Simulation summary

Crystal, Case, Functional, Remark, Isotropic ²⁹Si hyperfine coupling a [MHz], Axial ²⁹Si hyperfine coupling b (A∥ = a + 2b) [MHz]
diamond cubic silicon, "vacancy paired with S on a lattice site (VSi–SSi), charge +1, spin 1/2, about Cs symmetry, nucleus: Si with 3 Si at 2.34 Å, with the most spin", r2SCAN on HSE06 geometries, the isotropic part lacks core polarization, -328, -55.7